Computed values

When Be on the Al site paired with Ge on the Al site in w-AlN (charge +1, spin 1/2, about C1 symmetry, nucleus: Al with 4 N at 1.87 to 1.90 Å, 1.89 Å from the atom with the most spin) is calculated with r2SCAN on HSE06 geometries (remark: the isotropic part lacks core polarization), the isotropic ²⁷Al HFCC is -26.7 MHz and the axial part b of the aluminum-27 hyperfine interaction (A∥ = A_iso + 2b) is 0.74 MHz.

When Hf on the Zr site paired with N on the O site in monoclinic ZrO2 (charge +4, at a 3-fold site of O, C1 symmetry, local vibrational mode: the highest of 2) is calculated with PBEsol at r2SCAN's lattice (remark: its lab check passed, but had no case like this), the harmonic vibrational wavenumber is 1100 cm^-1.

When wz-GaN:Zn,Si with 8.33% Zn and 8.33% Si as percentages of all cation sites ((0001) film, in-plane biaxial strain +2%, a single quasi-random Ga40Zn4Si4N48 configuration, best (lowest) unconstrained path found for reversing P in 48 f.u.) is calculated with HSE06 on r2SCAN+rVV10 geometries, the calculated energy band gap (at the transition state) is 2.73 eV.

When the reaction O-H* + Si2Cl6 → O-Si(SiCl3)Cl2* + HCl (first ligand exchange; SiCl3 = trichlorosilyl) on hydroxylated HfO2(-111) of the monoclinic phase, with 2.3 terminal and 2.3 bridging OH groups and 2.3 H2O per nm² (simulation cell of area 1.31 nm²) is calculated with RPBE//r2SCAN+rVV10 (remark: not checked against measurements; includes a rearrangement of the surface; other bonds change too), the binding energy of the reactant to the surface (negative if bound) is 0.76 eV.

We ran LAK on r2SCAN geometries on GaAlAs2:Zn (P-4m2, [Zn] = 6.8×10²⁰ cm⁻³, 6.25% of Al sites) (ordered alloy supercell, periodic charge-neutral doping, pristine r2SCAN lattice constants, SOC not included) (remark: the same calculation in HSE06 missed its lab check) and found that its calculated Δ(E_C − E_V) of the pristine host with the same density p of jellium-compensated holes is 0.009 eV, its optical bandgap increase of the undoped host with as many holes in a homogeneous neutralizing background is 0.226 eV, its hole optical mass in the jellium-doped pure host at equal carrier density is 0.500 m0 and its unscreened plasma energy E_p of the host crystal with the same hole density compensated by jellium instead of dopant ions is 1.37 eV.

We ran r2SCAN ΔSCF on Al on the Si site paired with P on the C site in 4H-SiC (4H polytype, charge 0, on the C site with 4 Si at 1.89 Å and the Si site with 4 C at 1.88 to 1.89 Å, atom: Al with 3 C at 1.94 Å and 1 P at 2.23 Å, part of the defect) (remark: such values missed their lab check, which had only other elements) and found that its Al 2p BE shift referenced to the aluminum-on-silicon defect with charge -1 is 0.50 eV, its initial-state contribution to the Al 2p core-level shift relative to substitutional Al on the Si site in charge state -1 is 0.57 eV and its final-state contribution to the Al 2p core-level shift relative to Al on the Si site in charge state -1 is -0.07 eV.

When Se on the O site in alpha-quartz GeO2 (#152) is calculated with r2SCAN with HSE06 band edges (remark: the host's gap may be too narrow), the charge-state transition level (+1/0) referenced to the VBM is 2.16 eV and the donor ionization energy (+1/0) is 3.32 eV.

We ran r2SCAN+rVV10 on a single Ge adatom on Os(0001) and found that its shortest adatom–Os bond length at the saddle point of the hop with the lowest activation energy is 2.48 Å, its h_TS of the easiest hop (zero at the clean surface's outermost atom) is 2.03 Å, its Bader charge at the saddle point for the most favorable hop is 0.28 e and its size of the adatom's Hirshfeld spin moment at the activated state of the easiest hop is 0.00 μ_B.

We ran r2SCAN molecular dynamics on one impact of a neutral 25 eV Ne atom on rearranged a-Si3N4 slab with NH2 and NH species (incidence along the surface normal, impact parameter 1.12 Å with respect to N at 4.2 Å depth and 0.41 Å with respect to Si at 5.2 Å depth, surface temperature 0 K, depth counted downward from the top host atom) (remark: one trajectory, not a mean; a learned potential made the glass) and found that its projectile depth d(t = 0.8 fs) is -0.85 Å, its projectile depth d(t = 5 fs) is -0.20 Å, its projectile depth d(t = 9.3 fs) is 0.45 Å, its projectile depth d(t = 13.5 fs) is 1.10 Å, its projectile depth d(t = 17.7 fs) is 1.75 Å and its projectile depth d(t = 21.9 fs) is 2.40 Å.

When Mn on Ga's site next to a vacancy of Ga in wurtzite GaN (P63mc) (charge 0, spin 5/2, about Cs symmetry, nucleus: Ga with 4 N at 1.93 to 1.95 Å, 3.21 Å from the atom with the most spin, mean of 2 alike) is calculated with HSE06 hybrid DFT (remark: may be spin-contaminated), the e²qQ/h for ⁶⁹Ga is 3.60 MHz, the quadrupolar asymmetry parameter η_Q is 0.28, the Voronoi atomic spin population ρ is 0.012 electrons, the PAW-sphere s spin population of the atom is 0.003 electrons, the integrated p spin density inside the atomic PAW sphere is 0.005 electrons and the d contribution to the site's PAW-sphere spin magnetisation is 0.003 electrons.

When Be on the Al site in ordered In0.25Al0.75P (#215) (ordered alloy) is calculated with HSE06 hybrid DFT (remark: not checked against measurements), the most positive stable charge is 0.00 e and the lowest stable charge state is -1 e.

We ran HSE06 on r2SCAN geometries on rutile GeO2 (P42/mnm) doped with Ti on 4.17% of the Ge sites (1.5×10²¹ cm⁻³) (periodic neutral impurities, r2SCAN lattice of the undoped host, spin-orbit coupling neglected) (remark: this method missed its lab check) and found that its calculated doping-induced band gap change between the host-like band edges is 0.188 eV.

When dual cation-doped m-Hf0.5Zr0.5O2 (P21/c) with La on 6.25% and Gd on 6.25% of cation sites and charge-compensating vacancies on 3.12% of O sites (relaxed lattice parameters and positions (zero stress), one Hf14Zr14La2Gd2O62 SQS, no configurational averaging) is calculated with r2SCAN+rVV10, the effective number of nearest neighbors of Gd is 6.4, the d_mean(Gd), bond length is 2.300 Å, the effective number of nearest neighbors of O is 3.3 and the d_mean(O), bond length is 2.143 Å.

We ran TASK on the O interstitial near the amorphous Al2O3/monolayer MoS2 interface (at a depth of 5.5 Å in amorphous Al2O3 from interface 1, bonded to 2 Al + 1 O for q = +1 and to 3 Al for q = -2) (remark: one site in one model; one charge is only metastable; the glass itself may hold the carrier; the same calculation in HSE06 missed its lab check) and found that its E_t − E_V (+1/0, ML MoS2) is -0.52 eV.

We ran HSE06 hybrid DFT on Pd on the Si site in zinc blende Si0.5Ge0.5 (an ordered alloy, charge -1, spin 1/2, about C1 symmetry, nucleus: Si with 4 Ge at 2.40 to 2.41 Å, 3.99 Å from the atom with the most spin, mean of 2 alike) (remark: not the lowest state that a search found; the ground state is unsure; sensitive to the k-mesh; rough, as it's sensitive to the k-mesh; the isotropic part lacks core polarization) and found that its ²⁹Si a_iso is -23.1 MHz and its axial component b of the ²⁹Si hyperfine tensor (A∥ = a + 2b) is -3.04 MHz.

We ran rev-vdW-DF2 on r2SCAN+rVV10 geometries on the reaction Si-O + HCl → Si-Cl + H-O of one molecule with one Si-O bond in densified amorphous SiO2 (at one 1.62 Å bond picked as typical, with the attacked Si bonded to 4 O, and the leaving O to 2 Si at an angle of 137° to the bond) (remark: not checked against measurements; the glass is a bond-switching model) and found that its reactant complex energy with respect to the isolated molecule and the empty glass is 1.36 eV.